polar orthorhombic hafnium(IV) oxide [Pca2_1, no. 29], complex formed by nitrogen incorporated on the oxygen sublattice and fluorine incorporated on the oxygen sublattice (N_O–F_O), charge -1, spin 1/2, on the O site with 3 Hf at a mean 2.10 Å and the O site with 4 Hf at a mean 2.18 Å, about C1 symmetry, nucleus: Hf with 6 O at 2.07 to 2.42 Å and 1 F at 2.15 Å, with the most spin | PBEsol on HSE06 geometries (remark: this charge is never the stable one; the electron may be partly the host's own) | net spin on the atom (in its Voronoi cell): 0.227 electrons